Sr2Fe2BiAsN in Cm, 1 + 1 superlattice by PET-OMat-S (machine-learned potential) (remark: not the ground state) → incompressibility 54 GPa
trigonal V2CoNiSi2 in P-3m1, no. 164, superlattice with 2/2 periodicity by PET-OMat-S (machine-learned potential) → incompressibility 187 GPa
monoclinic La2CoNiCu2Si4 in P21/m, no. 11, superlattice with 2/2 periodicity by PET-OMat-S (machine-learned potential) → incompressibility 112 GPa
HfVTe4 in P-3m1, 1 + 1 superlattice by rVV10 → incompressibility 33 GPa
CsZnP in P63/mmc by PBEsol → incompressibility 38 GPa
tetragonal Mg2Cd2CoCu3 in P4mm, no. 99, superlattice with 1/1 periodicity by PBEsol → incompressibility 95 GPa
orthorhombic LaSc3As2P2 in Cmmm, no. 65, superlattice with 1/1 periodicity by MACE-MPA-0 (machine-learned potential) → incompressibility 83 GPa
cubic ordered Fe3Si0.5Ge0.5 in Pm-3, no. 200, superlattice with 1/1 periodicity by PET-OMat-S (machine-learned potential) → incompressibility 157 GPa